First-principles data

Zn4Mg4S3O2SeTe2 [Pmm2, orthorhombic] by WC (remark: doubtful: it includes the strain energy of another functional's geometry) → mixing energy relative to Zn8S3O2SeTe2 and Mg8S3O2SeTe2 in the Pmm2 structure 7.580 meV per atom